{"formula": "Mg2MoPd9", "sg": "No. 123", "case": "V_Mo^{×} center, 48-atom supercell", "xc": "r²SCAN", "mean density of states in a window of roughly ±0.4 eV centred on E_F [states/eV per atom]": 0.820}
{"formula": "GeSi2", "sg": "Pmna", "case": "(001) surface, 5.5 Å film, hydrogen-capped", "xc": "sX-LDA", "calculated energy gap [eV]": 2.2}
{"formula": "CrFe2Rh3(010)", "sg": "No. 65", "case": "16.8 Å slab", "xc": "PBEsol", "remark": "doubtful", "average nearest-neighbour interatomic distance [angstrom]": 2.550, "extent of the slab's atomic coordinates along the surface normal [angstrom]": 14.99, "shortest interatomic contact [angstrom]": 2.515}
{"formula": "NbRuCoAg", "sg": "No. 47", "case": "Fe_Co center, 1/8 substitution", "xc": "r²SCAN+rVV10", "ΔE_sub [eV]": 0.1}
{"formula": "Ni2AuInSb(11-20)", "sg": "No. 156", "case": "4.2 Å slab", "xc": "HSE06", "calculated energy gap [eV]": 0.0}
{"formula": "NaAlI4 (sodium tetraiodoaluminate)", "sg": "No. 82", "case": "Si_Al center, 1/8 substitution", "xc": "HSE06", "lattice parameter along the a axis [angstrom]": 7.308, "cell length c [angstrom]": 11.26, "average of the 4 shortest interatomic distances from the doping site [angstrom]": 2.610, "change in average atomic volume [%]": 1.159}
{"formula": "Y2Pt2Sn(100)", "sg": "No. 127", "case": "3.8 Å slab", "xc": "PBEsol", "remark": "doubtful", "mean density of states in a window of roughly ±0.2 eV centred on E_F [states/eV per atom]": 0.606}
{"formula": "La8Bi3Te4Se", "sg": "R-3m", "xc": "OFR2", "mean density of states in a window of roughly ±0.4 eV centred on E_F [states/eV per atom]": 0.580}
{"formula": "Sc2Fe3Si", "sg": "P63/mmc", "case": "(10-10) surface, 8.5 Å film", "xc": "PBEsol", "E_surf [J/m2]": 2.3}
{"formula": "ScAgGa", "sg": "No. 157", "case": "Sc_Ga^{×} center, 27-atom simulation cell, with respect to the elemental phases", "xc": "HSE06", "remark": "doubtful: it includes the strain energy of another functional's geometry", "defect formation energy [eV]": 0.5}
{"formula": "B2 RhIn", "case": "Cd_Rh center, 1/16 substitution", "xc": "r²SCAN", "lattice parameter along the a axis [angstrom]": 3.223, "average of the 8 shortest interatomic distances from the doping site [angstrom]": 2.880, "change in average atomic volume [%]": 1.750}
{"formula": "CuInSn2", "sg": "No. 123", "xc": "AM05", "remark": "doubtful", "average Fermi velocity [10⁵ m/s]": 9.579}